With DFT (LDA), we obtain for TaPtNi₂ [I4/mmm] (remark: doubtful: it includes the strain energy of another functional's geometry) a formation enthalpy of -0.50 eV/atom. Calculations on ordered Ba₁.₅Sr₀.₅ZnS₃ [Cm] with DFT-r2SCAN yield a lowest optical-branch frequency at the BZ center (negative for an imaginary mode) of -59.40 cm⁻¹, a ⟨ε∞⟩ of 5.145 and a directionally averaged long-wavelength refractive index of 2.268. Calculations on LaEr2Al [P4/mmm] with MACE-MPA-0 (machine-learned potential) yield a formation enthalpy of -0.20 eV/atom. With RPA@r2SCAN, we obtain for ZnCu₃O₄ [Pm3̄m] (remark: doubtful: the cell and its end members may not have kept one structure) an energy of mixing ΔE_mix (reference states: ZnO and CuO, both in space group Fm3̄m) of 2.560 meV atom⁻¹. With DFT-HSE06, we obtain for Be₄CdSSe₄ [Imm2] a theoretical bandgap of 3.61 eV. With r2SCAN+D3(BJ), we obtain for H₂HgNCl [Pmma] (-0.5% uniaxial strain parallel to [010]) (remark: without LO-TO splitting) a highest-frequency Γ mode without LO–TO splitting of 3368 cm⁻¹. When InTe (tetragonal, I4/mcm) is measured, the density is 6.29 g/cm³. With r2SCAN+D3(BJ), we obtain for InTe [R3m] a mass density of 5.597 g/cm^3, a nearest-neighbor distance averaged over all atoms of 2.813 Å, an a of 4.318 Å, a c-axis lattice parameter of 26.72 Å and a mean Te-site bond distance (CN = 3) of 2.846 Å. With DFT-PBEsol, we obtain for CuRh₄Ti₅ [P4/mmm] a formation enthalpy of -0.61 eV/atom. With MACE-MPA-0 (machine-learned potential), we obtain for RhCuTe₄ [P2/m] (8 GPa) (remark: without LO-TO splitting) a highest-frequency Γ mode without LO–TO splitting of 199 cm⁻¹. With DFT-PBEsol, we obtain for ZnSc₄C₂S [P6̄m2] a formation enthalpy of -0.88 eV/atom. With DFT-PBEsol, we obtain for NbTiSi [I4/mmm] an electronic DOS in a window of about ±0.2 eV centered on the Fermi energy of 0.667 states/eV per atom, a shear modulus (VRH average) of 88.70 GPa, a Hill-averaged Young's modulus of 227.8 GPa, a second-order elastic constant C11 of 244.6 GPa, a second-order elastic constant C12 of 160.6 GPa and a second-order elastic constant C13 of 106.3 GPa. With PBEsol+D3(BJ)-ATM, we obtain for BaSr2CaTe4 [Cmmm] a ⟨ε∞⟩ of 6.643 and a directionally averaged long-wavelength refractive index of 2.578. Calculations on TaTiVN₃ [P3] with DFT-r2SCAN yield a mass density of 8.637 g/cm^3, a nearest-neighbor distance averaged over all atoms of 2.017 Å, an a of 5.058 Å, a c-axis lattice parameter of 5.585 Å and an average distance from the Ti site to its first coordination shell of 2.063 Å. With DFT-r2SCAN, we obtain for CuAgB₂S₄ [I4̄] (+1.2% (100) biaxial strain) a lowest optical-branch frequency at the BZ center (negative for an imaginary mode) of 64.37 cm⁻¹. With AM05, we obtain for Hf4PdPt3Ge4 [P-43m] a volume of 18.7 Å³ per atom. Calculations on ZrCu₂Sn [Fm3̄m] with r2SCAN+SOC yield a volume of 16.4 Å³ per atom. Calculations on RbBeSb [P-6m2] with PET-OMAD-S (machine-learned potential) yield a volume of 28.7 Å³ per atom. As measured, ScB2 (P6/mmm) has a Debye temperature of 550 K (calorimetric, low temperature, acoustic modes only convention, low-temperature heat capacity). Calculations on AlB2-type ScB2 [P6/mmm] with DFT-r2SCAN yield a second-order elastic constant C33 of 394.6 GPa, a second-order elastic constant C44 of 188.2 GPa, a ν_VRH of 0.116, a longitudinal wave speed cL in a polycrystal of 11.30 km/s, a speed of sound (shear waves, polycrystal) of 7.445 km/s and a Debye temperature from elastic wave velocities of 1123 K. Calculations on ScTiP [P4/nmm] with DFT-r2SCAN yield a basal-plane resistivity due to electron-phonon scattering at 300 K of 32.70 uOhm cm, a c-axis ρe-ph at 300 K of 96.54 uOhm cm, an electron-phonon coupling parameter of 0.421 and a conduction-electron mean free path at 300 K of 3.422 nm. With vdW-DF3-opt2, we obtain for NbW₂Au₃ [P4/mmm] a volume of 16.6 Å³ per atom. Calculations on Cd₃SnSe₄ [I4̄2m] (-2% uniaxial strain parallel to [100]) with DFT-PBEsol yield a volume of 30.2 Å³ per atom. Calculations on Mg2C3 [Pnnm] (+2.25% shear strain between [001] and [010]) with HISS yield a theoretical bandgap of 2.77 eV. Calculations on SrAgPO₄ [Cmcm] with DFT-r2SCAN yield a reciprocal of the direction-averaged inverse hole effective mass of 1.517 m₀ and a maximum zone-centre vibrational frequency of the computational cell of 1059 cm⁻¹. With r2SCAN+D3(BJ), we obtain for ordered Mg₀.₅Zn₀.₅PbBr₄ [C2/m] (-3% uniaxial strain parallel to [010]) a strain energy of 3.461 meV atom⁻¹ and a σ (uniaxial, tension positive) of -1.246 GPa. Calculations on Pb₂CdSeS₂ [C2/c] with SevenNet-0 (machine-learned potential) yield a Debye temperature from elastic wave velocities of 183.0 K. Calculations on Ca2SrTi2O7 [I4/mmm] (on the lattice of Ca2SrHf2O7) with AM05 yield a theoretical bandgap of 1.54 eV. Calculations on ordered In₀.₂Ga₀.₄Al₀.₄N [Imm2] with r2SCAN+D3(BJ)-ATM yield a volume of 11.7 Å³ per atom. Calculations on YMgPd₆ [P4/mmm] with DFT (LDA) yield a formation enthalpy of -0.67 eV/atom. With SCAN, we obtain for ordered Sc₀.₂₅In₀.₂₅Al₀.₅N [P4̄m2] (+1.6% (001) biaxial strain) a strain energy of 3.034 meV atom⁻¹ and a mean in-plane stress σ∥ (positive = tensile) of 2.821 GPa. With rVV10, we obtain for Ge₂BiSbSe₅ [R3m] (remark: without LO-TO splitting) a highest-frequency Γ mode without LO–TO splitting of 200 cm⁻¹. With PET-OMat-S (machine-learned potential), we obtain for TiNiAs [P6₃/mmc] a second-order elastic constant C44 of 55.60 GPa, a ν_VRH of 0.343, a longitudinal wave speed cL in a polycrystal of 5.486 km/s, a speed of sound (shear waves, polycrystal) of 2.682 km/s and a Debye temperature from elastic wave velocities of 372.8 K. Calculations on Ti₂AlN [R3̄m] with HSEsol (remark: doubtful: it includes the strain energy of another functional's geometry) yield an E − E(P63/mmc) of 74.21 meV atom⁻¹.